monoclinic alumina (100)/cubic iron (100) junction by r²SCAN+rVV10 (remark: an idealized interface; this method failed its lab check) → inverse interfacial capacitance density at fixed ionic positions -0.6 m²/F, clamped-ion EOT penalty -0.2 Å
zircon-type hafnium silicate (110)/cubic niobium nitride (100) junction by r²SCAN+rVV10 (remark: an idealized interface; this method failed its lab check) → inverse interfacial capacitance density at fixed ionic positions -1.7 m²/F, clamped-ion EOT penalty -0.6 Å
Fd-3m La2Hf2O7(110) on Fm-3m NiSi2(110) by r²SCAN+rVV10 (remark: an idealized interface; this method failed its lab check) → inverse interfacial capacitance density at fixed ionic positions 5.1 m²/F, clamped-ion EOT penalty 1.7 Å
Fm-3m HfO2(111) on monolayer MoS2 by r²SCAN+rVV10 (remark: an idealized interface; this method failed its lab check) → inverse interfacial capacitance density at fixed ionic positions 11.1 m²/F, clamped-ion EOT penalty 3.8 Å